Formula & Symmetry & System & Functional & Remark & QTAIM charge of the La atom with the defect in the -1 charge state [e] \\
\hline
Mg₃CdTe₄ & P-43m, no. 215 & La_Mg defect, chemically ordered alloy & r2SCAN+rVV10 & this charge state isn't settled & 1.67 \\